DFT-r2SCAN predicts that L10 iron palladium (P4/mmm) has a modulus of elasticity in shear of 73 GPa and a Young's modulus of 193 GPa.

DFT-r2SCAN predicts that Li2Si2O3Se2 (P2) has a modulus of elasticity in shear of 18 GPa and a Young's modulus of 45 GPa.

DFT-r2SCAN gives Ta49Si15 (P1) a modulus of elasticity in shear of 88 GPa and a Young's modulus of 232 GPa.

DFT-r2SCAN gives Mg2Ni3Cu (R-3m) a modulus of elasticity in shear of 62 GPa and a Young's modulus of 160 GPa.

r²SCAN+rVV10 predicts that Ge2ClF3 (P212121) has a modulus of elasticity in shear of 8 GPa and a Young's modulus of 21 GPa.

r²SCAN+rVV10 gives OsTeS (Pbca) a modulus of elasticity in shear of 108 GPa and a Young's modulus of 265 GPa.

DFT-r2SCAN gives Sr3LaTa3O11(O2) (P1) a modulus of elasticity in shear of 62 GPa and a Young's modulus of 161 GPa.

DFT-r2SCAN predicts that NaBaSb (P-62m) has a modulus of elasticity in shear of 20 GPa and a Young's modulus of 48 GPa.

r²SCAN+U predicts that La2WO6 (P-3) has a modulus of elasticity in shear of 54 GPa and a Young's modulus of 142 GPa.

DFT-r2SCAN predicts that sodium trisilicate (Cmc21) has a modulus of elasticity in shear of 35 GPa and a Young's modulus of 88 GPa.

DFT-r2SCAN gives Sr3Ag2As3 (Cmcm) a modulus of elasticity in shear of 27 GPa and a Young's modulus of 69 GPa.

DFT-r2SCAN predicts that Ba7LaTa15TcO48 (P3) has a modulus of elasticity in shear of 41 GPa and a Young's modulus of 107 GPa.

DFT-r2SCAN gives Sc2Pt11Bi4 (Amm2) a modulus of elasticity in shear of 36 GPa and a Young's modulus of 95 GPa.

DFT-r2SCAN predicts that MgHf4N5 (I4/m) has a modulus of elasticity in shear of 183 GPa and a Young's modulus of 444 GPa.

DFT-r2SCAN gives Na5Ta12N20 (C2/m) a modulus of elasticity in shear of 107 GPa and a Young's modulus of 265 GPa.

DFT-r2SCAN predicts that ScTi4N4 (C2/m) has a modulus of elasticity in shear of 146 GPa and a Young's modulus of 360 GPa.

r²SCAN+rVV10 predicts that Li2MgBr4 (Cmmm) has a modulus of elasticity in shear of 16 GPa and a Young's modulus of 40 GPa.

DFT-r2SCAN predicts that Rb3AlO3 (P-1) has a modulus of elasticity in shear of 13 GPa and a Young's modulus of 36 GPa.

r²SCAN+rVV10 predicts that CuHgAlTe3 (C2221) has a modulus of elasticity in shear of 21 GPa and a Young's modulus of 55 GPa.

DFT-r2SCAN predicts that Y5Ta2N5 (I4/mmm) has a modulus of elasticity in shear of 106 GPa and a Young's modulus of 262 GPa.

DFT-r2SCAN predicts that Cs2NaGdH2F4 (P-3m1) has a modulus of elasticity in shear of 17 GPa and a Young's modulus of 43 GPa.

DFT-r2SCAN gives delafossite cuprous ferrite (R-3m) a modulus of elasticity in shear of 49 GPa and a Young's modulus of 134 GPa.

DFT-r2SCAN predicts that KHf2Ta6C4Se8 (P-3m1) has a modulus of elasticity in shear of 28 GPa and a Young's modulus of 71 GPa.

r²SCAN+rVV10 gives Ir4Si3As2Te3 (P-1) a modulus of elasticity in shear of 104 GPa and a Young's modulus of 255 GPa.

DFT-r2SCAN gives Pt2ThO6 (P-31m) a modulus of elasticity in shear of 57 GPa and a Young's modulus of 155 GPa.

r²SCAN+rVV10 predicts that GaTeBr (Pnnm) has a modulus of elasticity in shear of 14 GPa and a Young's modulus of 34 GPa.

DFT-r2SCAN predicts that Ag2Cu2TeO6 (C2/m) has a modulus of elasticity in shear of 25 GPa and a Young's modulus of 66 GPa.

r²SCAN+rVV10 gives SnGe2As3 (C2/m) a modulus of elasticity in shear of 22 GPa and a Young's modulus of 53 GPa.

r²SCAN+rVV10 gives RbKPbSnBr2Cl4 (P21/m) a modulus of elasticity in shear of 9 GPa and a Young's modulus of 25 GPa.

r²SCAN+rVV10 gives Cs2ZnSnSe4 (P42/mcm) a modulus of elasticity in shear of 20 GPa and a Young's modulus of 50 GPa.

r²SCAN+rVV10 predicts that LiBiIn4Al4F30 (P-1) has a modulus of elasticity in shear of 37 GPa and a Young's modulus of 83 GPa.

r²SCAN+rVV10 gives CsLiSn2 (R-3m) a modulus of elasticity in shear of 15 GPa and a Young's modulus of 37 GPa.